{"compound": "YMnInTe3", "space_group": "Cmcm, #63", "method": "r²SCAN+rVV10", "field gradient Vzz (In) [×10²¹ V/m²]": -2.08, "field gradient's asymmetry (In)": 0.44, "quadrupole coupling size (In) [MHz]": 38.8, "highest NQR line (In) [MHz]": 6.37}
{"compound": "Sr3CrSn2O9", "space_group": "C2/m", "method": "r²SCAN+U", "field gradient Vzz (Cr) [×10²¹ V/m²]": -7.74, "field gradient's asymmetry (Cr)": 0.08, "quadrupole coupling size (Cr) [MHz]": 28.1, "highest NQR line (Cr) [MHz]": 14.0, "field gradient Vzz (Sn) [×10²¹ V/m²]": -2.73, "field gradient's asymmetry (Sn)": 0.25}
{"compound": "Ba10N5AtBr4", "space_group": "R-3m", "method": "r²SCAN+rVV10", "field gradient Vzz (At) [×10²¹ V/m²]": 39.0, "field gradient's asymmetry (At)": 0.00}
{"compound": "KNaGdTaO5", "space_group": "P4/nmm", "method": "DFT (r2SCAN)", "field gradient Vzz (Ta) [×10²¹ V/m²]": 23.7, "field gradient's asymmetry (Ta)": 0.00, "quadrupole coupling size (Ta) [MHz]": 1815, "highest NQR line (Ta) [MHz]": 389}
{"compound": "Rh2NiSb", "space_group": "Pmmn, #59", "method": "DFT (r2SCAN)", "field gradient Vzz (Sb) [×10²¹ V/m²]": 3.14, "field gradient's asymmetry (Sb)": 0.39, "quadrupole coupling size (Sb) [MHz]": 41.2, "highest NQR line (Sb) [MHz]": 12.0}
{"compound": "BiIn3Te6", "space_group": "P21/m", "method": "r²SCAN+rVV10", "field gradient Vzz (Bi) [×10²¹ V/m²]": -31.4, "field gradient's asymmetry (Bi)": 0.10, "quadrupole coupling size (Bi) [MHz]": 321, "highest NQR line (Bi) [MHz]": 53.4}
{"compound": "CaNiAs", "space_group": "P6_3/mmc, #194", "method": "DFT (r2SCAN)", "field gradient Vzz (Ca) [×10²¹ V/m²]": -0.98, "field gradient's asymmetry (Ca)": 0.00, "quadrupole coupling size (Ca) [MHz]": 0.971, "highest NQR line (Ca) [MHz]": 0.208, "field gradient Vzz (As) [×10²¹ V/m²]": 1.02, "field gradient's asymmetry (As)": 0.00}
{"compound": "FrBaPSe4", "space_group": "P2_1/m, #11", "method": "r²SCAN+rVV10", "field gradient Vzz (P) [×10²¹ V/m²]": 1.24, "field gradient's asymmetry (P)": 0.39}
{"compound": "Hf3Zr2", "space_group": "Cmcm", "method": "DFT (r2SCAN)", "field gradient Vzz (Zr) [×10²¹ V/m²]": 5.05, "field gradient's asymmetry (Zr)": 0.09, "quadrupole coupling size (Zr) [MHz]": 21.5, "highest NQR line (Zr) [MHz]": 6.44}
{"compound": "BaCu3Zn2", "space_group": "P6/mmm, #191", "method": "DFT (r2SCAN)", "field gradient Vzz (Ba) [×10²¹ V/m²]": 15.7, "field gradient's asymmetry (Ba)": 0.00, "quadrupole coupling size (Ba) [MHz]": 89.6, "highest NQR line (Ba) [MHz]": 44.8, "field gradient Vzz (Cu) [×10²¹ V/m²]": 4.30, "field gradient's asymmetry (Cu)": 0.02}
{"compound": "La6P2NSe3", "space_group": "C2/m", "method": "r²SCAN+rVV10", "field gradient Vzz (P) [×10²¹ V/m²]": 0.46, "field gradient's asymmetry (P)": 0.03, "field gradient Vzz (N) [×10²¹ V/m²]": 0.34, "field gradient's asymmetry (N)": 0.41, "quadrupole coupling size (N) [MHz]": 0.169, "highest NQR line (N) [MHz]": 0.144}
{"compound": "SrMg2Ir", "space_group": "Cmcm, #63", "method": "DFT (r2SCAN)", "field gradient Vzz (Sr) [×10²¹ V/m²]": 7.07, "field gradient's asymmetry (Sr)": 0.85, "quadrupole coupling size (Sr) [MHz]": 52.2, "highest NQR line (Sr) [MHz]": 8.16, "field gradient Vzz (Mg) [×10²¹ V/m²]": 1.83, "field gradient's asymmetry (Mg)": 0.39}
{"compound": "cubic CsClO4", "space_group": "F-43m, #216", "method": "DFT (r2SCAN)", "field gradient Vzz (Cs) [×10²¹ V/m²]": 0.00, "field gradient Vzz (Cl) [×10²¹ V/m²]": 0.00, "field gradient Vzz (O) [×10²¹ V/m²]": 19.5, "field gradient's asymmetry (O)": 0.00, "quadrupole coupling size (O) [MHz]": 12.0, "highest NQR line (O) [MHz]": 3.61}
{"compound": "BaRh2Ga2", "space_group": "Fddd, #70", "method": "DFT (r2SCAN)", "field gradient Vzz (Ga) [×10²¹ V/m²]": 12.0, "field gradient's asymmetry (Ga)": 0.79, "quadrupole coupling size (Ga) [MHz]": 49.5, "highest NQR line (Ga) [MHz]": 27.2}
{"compound": "LaNiRhGa2", "space_group": "P4/nmm, #129", "method": "DFT (r2SCAN)", "field gradient Vzz (La) [×10²¹ V/m²]": -2.64, "field gradient's asymmetry (La)": 0.00, "quadrupole coupling size (La) [MHz]": 13.1, "highest NQR line (La) [MHz]": 2.81, "field gradient Vzz (Ni) [×10²¹ V/m²]": -2.06, "field gradient's asymmetry (Ni)": 0.00}
{"compound": "Mg2CrTaO6", "space_group": "P2_1/m, #11", "method": "r²SCAN+U", "field gradient Vzz (Cr) [×10²¹ V/m²]": -1.44, "field gradient's asymmetry (Cr)": 0.24, "quadrupole coupling size (Cr) [MHz]": 5.23, "highest NQR line (Cr) [MHz]": 2.64, "field gradient Vzz (Ta) [×10²¹ V/m²]": 27.4, "field gradient's asymmetry (Ta)": 0.10}